{"formula": "Ir(Me-amd)(CO)2 adsorbed on Ir(111)", "case": "Me-amd: N,N'-dimethylacetamidinate", "xc": "RPBE//rev-vdW-DF2", "remark": "the same calculation in rev-vdW-DF2 missed its lab check on binding energies", "Gibbs adsorption energy within the harmonic approximation at 200 °C and 10 Pa [eV]": 0.02, "Gibbs adsorption energy within the harmonic approximation at 300 °C and 10 Pa [eV]": 0.33, "Gibbs adsorption energy within the harmonic approximation at 400 °C and 10 Pa [eV]": 0.63}
{"formula": "RuO3/Ru(10-11) adsorption system", "xc": "RPBE//rev-vdW-DF2", "remark": "the same calculation in rev-vdW-DF2 missed its lab check on binding energies", "Gibbs adsorption energy within the harmonic approximation at 200 °C and 10 Pa [eV]": -2.52, "Gibbs adsorption energy within the harmonic approximation at 300 °C and 10 Pa [eV]": -2.23, "Gibbs adsorption energy within the harmonic approximation at 400 °C and 10 Pa [eV]": -1.94}
{"formula": "Al(CH3CH(CH3)O)(N(CH3)2)2 adsorbed on Al-terminated γ-TiAl(110)", "xc": "rev-vdW-DF2", "remark": "this method missed its lab check on binding energies", "Gibbs adsorption energy within the harmonic approximation at 200 °C and 10 Pa [eV]": -1.35, "Gibbs adsorption energy within the harmonic approximation at 300 °C and 10 Pa [eV]": -0.99, "Gibbs adsorption energy within the harmonic approximation at 400 °C and 10 Pa [eV]": -0.64}
{"formula": "CH4 surface species on a Mo5Si3(110) slab with silicon termination", "xc": "rev-vdW-DF2", "remark": "this method missed its lab check on binding energies", "Gibbs adsorption energy within the harmonic approximation at 200 °C and 10 Pa [eV]": 0.64, "Gibbs adsorption energy within the harmonic approximation at 300 °C and 10 Pa [eV]": 0.79, "Gibbs adsorption energy within the harmonic approximation at 400 °C and 10 Pa [eV]": 0.94}
{"formula": "MoOBr4 adsorbed on Mo(110)", "xc": "optB88-vdW//rev-vdW-DF2", "remark": "the same calculation in rev-vdW-DF2 missed its lab check on binding energies; some starts fell apart, so it may be short-lived", "Gibbs adsorption energy within the harmonic approximation at 200 °C and 10 Pa [eV]": -5.06, "Gibbs adsorption energy within the harmonic approximation at 300 °C and 10 Pa [eV]": -4.78, "Gibbs adsorption energy within the harmonic approximation at 400 °C and 10 Pa [eV]": -4.50}
{"formula": "Al(Me-amd)(C2H5)2 adsorbed on Al/Ir-terminated IrAl(110)", "case": "Me-amd: N,N'-dimethylacetamidinate", "xc": "optB88-vdW//rev-vdW-DF2", "remark": "the same calculation in rev-vdW-DF2 missed its lab check on binding energies", "Gibbs adsorption energy within the harmonic approximation at 200 °C and 10 Pa [eV]": -0.36, "Gibbs adsorption energy within the harmonic approximation at 300 °C and 10 Pa [eV]": 0.01, "Gibbs adsorption energy within the harmonic approximation at 400 °C and 10 Pa [eV]": 0.37}
{"formula": "cyclo[C(CH2CH3)(SiH3)CHCHCHCH]/δ-Ni2Si(100), Ni-terminated (axes b < a < c)", "xc": "r²SCAN+rVV10//rev-vdW-DF2", "remark": "the same calculation in rev-vdW-DF2 missed its lab check on binding energies", "Gibbs adsorption energy within the harmonic approximation at 200 °C and 10 Pa [eV]": -1.98, "Gibbs adsorption energy within the harmonic approximation at 300 °C and 10 Pa [eV]": -1.66, "Gibbs adsorption energy within the harmonic approximation at 400 °C and 10 Pa [eV]": -1.34}
{"formula": "atomic Cl adsorbed on Mo/Si-terminated tetragonal MoSi2(110)", "xc": "optB88-vdW//rev-vdW-DF2", "remark": "the same calculation in rev-vdW-DF2 missed its lab check on binding energies", "Gibbs adsorption energy within the harmonic approximation at 200 °C and 10 Pa [eV]": -2.75, "Gibbs adsorption energy within the harmonic approximation at 300 °C and 10 Pa [eV]": -2.55, "Gibbs adsorption energy within the harmonic approximation at 400 °C and 10 Pa [eV]": -2.36}
{"formula": "TiI4 adsorbed on Si-terminated C54-TiSi2(111)", "xc": "rev-vdW-DF2", "remark": "this method missed its lab check on binding energies; some starts fell apart, so it may be short-lived", "Gibbs adsorption energy within the harmonic approximation at 200 °C and 10 Pa [eV]": -0.13, "Gibbs adsorption energy within the harmonic approximation at 300 °C and 10 Pa [eV]": 0.14, "Gibbs adsorption energy within the harmonic approximation at 400 °C and 10 Pa [eV]": 0.41}
{"formula": "AlCpCl2 adsorbed on Al/Sc-terminated Al3Sc(111)", "xc": "optB88-vdW//rev-vdW-DF2", "remark": "the same calculation in rev-vdW-DF2 missed its lab check on binding energies; some starts fell apart, so it may be short-lived", "Gibbs adsorption energy within the harmonic approximation at 200 °C and 10 Pa [eV]": -0.76, "Gibbs adsorption energy within the harmonic approximation at 300 °C and 10 Pa [eV]": -0.49, "Gibbs adsorption energy within the harmonic approximation at 400 °C and 10 Pa [eV]": -0.24}
{"formula": "Al(CH3CH(CH2)CH3)2Cl on Al-terminated Al3Ta(110)", "xc": "r²SCAN+rVV10//rev-vdW-DF2", "remark": "the same calculation in rev-vdW-DF2 missed its lab check on binding energies; a pose with a barely broken bond is lower; some starts fell apart, so it may be short-lived", "Gibbs adsorption energy within the harmonic approximation at 200 °C and 10 Pa [eV]": -0.44, "Gibbs adsorption energy within the harmonic approximation at 300 °C and 10 Pa [eV]": -0.14, "Gibbs adsorption energy within the harmonic approximation at 400 °C and 10 Pa [eV]": 0.16}
{"formula": "HN(CH3)2 surface species on a RuAl(100) slab with aluminum termination", "xc": "RPBE//rev-vdW-DF2", "remark": "the same calculation in rev-vdW-DF2 missed its lab check on binding energies", "Gibbs adsorption energy within the harmonic approximation at 200 °C and 10 Pa [eV]": 0.83, "Gibbs adsorption energy within the harmonic approximation at 300 °C and 10 Pa [eV]": 1.08, "Gibbs adsorption energy within the harmonic approximation at 400 °C and 10 Pa [eV]": 1.33}